[DFT (r2SCAN)] NaPd3Se4 [Pm-3n]: total magnetic moment per atom = 0.00 μB/atom
[DFT (r2SCAN)] Mg₂Si₅O₁₂ [Ima2]: calculated density = 2.32 g/cc, energy relative to competing phases = 42 meV per atom, cohesion energy = 6.21 eV/atom